Formula	Symmetry	Case	Theory	Work function [eV]
LuZnSn$_2$(100)	P4/nmm, No. 129	slab thickness = 4.3 Å	HSE06	4.1
Sc4CNO2	I4/mmm	(100) surface, 4.5 Å film	HSE06	2.1